DFT results

| compound | symmetry | case | functional | calculated direct band gap [eV] |
|---|---|---|---|---|
| Mg$_2$Pb$_3$S$_3$Se$_2$ | R-3m, No. 166 | +1% biaxial strain in the (10-10) plane | rev-vdW-DF2 | 0.893 |